| crystal | symmetry | case | theory | result |
|---|---|---|---|---|
| SrCaTi2O6 | Cmcm | +2% biaxial strain in the (001) plane | GGA-PBEsol | calculated min. direct gap 2.020 eV |
| NaBaIn2GaP4 | P-42m | -4.5% uniaxial strain along [001], other dimensions held | GGA-PBE | strain energy E_s 10.06 meV per atom; uniaxial stress σ (positive in tension) -2.490 GPa |